Computed values

η-OPd2Zr4 by r²SCAN => formation energy from the elements -1.25 eV atom⁻¹
Nb2Pd8Ta (C2/m, no. 12) by r²SCAN => mean Bader charge on tantalum atoms 1.59 e, mean Bader charge on niobium atoms 1.40 e, mean Bader charge on palladium atoms -0.55 e